DFT results

1. missing O atom with H added, near the boundary of amorphous SiO2 on amorphous InGaZnO4, distance from interface 1 into the amorphous SiO2: 5.6 Å: TASK (remark: one site in one model; the passivant doesn't stay bonded at the defect; an unsure charge correction; its depth differs with its charge; the same calculation in HSE06 missed its lab check) trap energy ET − EV for the +3/+1 transition, with respect to the a-InGaZnO4 valence band 1.14 eV